Computed values

Ni3NbSe5 [Pnma, #62] was studied in r²SCAN+rVV10, where its volume per atom equals 17.5 Å^3/atom.
Within derived from G0W0 from HSE06, PbLi4O4 [Cmcm, #63] is found to have a band gap increase from HSE06 to G0W0 of 1.28 eV.
B6As [R-3m, #166] was studied in r²SCAN+rVV10, where its shear modulus of elasticity equals 184 GPa and its E equals 419 GPa.
Zr5C4Sb [P63/mmc, #194] was studied in DFT-r2SCAN, where its crystal density equals 6.94 g/cm3, its formation energy ΔEcp relative to the most competing phases equals 3 meV per atom, its E_coh equals 7.11 eV/atom and its total DOS at the Fermi energy equals 0.19 per eV per atom.
Within r²SCAN+DMFT at 600 K with a fixed double counting, paramagnetic, BePdCo [I4mm, #107] (double counting: fixed, bands: r2scan, kelvin: 600) is found to have a paramagnetic DMFT band gap of 0.0 eV and a largest long-lived local moment along one axis in paramagnetic DMFT of 0.80 μB.
TiTa3C4 [Pm-3m] was studied in DFT-r2SCAN, where its formation energy from the elements equals -0.81 eV/atom.
BeCo3W2 [P63/mmc, #194] was studied in DFT-r2SCAN, where its maximum on-site magnetic moment equals 1.83 μB, its magnetisation μ0M equals 0.98 T, its magnitude of the spin polarization at the Fermi level equals 34 % and its magnetic energy difference ΔE = E_other − EFM (lowest-energy other order) equals 21 meV per magnetic atom.
CuK4Sb3 [P-1, #2] was studied in DFT-HSE06, where its calculated electronic band gap equals 1.25 eV.
Within r²SCAN+U, Au2Co3O6 [P-3m1, #164] is found to have a crystal density of 9.47 g/cm3 and a total DOS at the Fermi energy of 0.421 per eV per atom.
MgB2C6 [P21/c] was studied in diffusion Monte Carlo on cohesion (with LDA's fixed nodes, against r²SCAN), where its cohesive energy correction ΔE_coh from diffusion quantum Monte Carlo equals -0.06 eV/atom.
The (131) surface of CoLaSi2 [Cmcm, #63] was studied in DFT-r2SCAN, where its vacuum work function equals 3.46 eV.
Within r²SCAN+U, CoLiBr2Cl [P-1, #2] is found to have a maximum on-site magnetic moment of 2.67 μB, a magnetisation μ0M of 0.00 T and a magnetic energy difference ΔE = E_other − EFM (lowest-energy other order) of -1.9 meV per magnetic atom.
V2ZrH [C2, #5] was studied in DFT-r2SCAN, where its maximum on-site magnetic moment equals 0.76 μB, its magnetisation μ0M equals 0.00 T and its magnitude of the spin polarization at the Fermi level equals 0.00 %.
Within DFT-HSE06, Cs2TlGaO4 [I-4] is found to have a calculated direct gap Eg^dir of 2.88 eV and a calculated Eg^SOC of 2.88 eV.
V2Ni2O7 [P21/c, #14] was studied in r²SCAN+U (remark: not an altermagnet), where its degree of spin polarisation of a current flowing in the best direction equals 0.00 %, its maximum altermagnetic spin splitting equals 0.00 eV and its average AM spin splitting equals 0.000 eV.
Within r²SCAN+U, Ni7O8 [C2/m, #12] is found to have a crystal density of 6.29 g/cm3.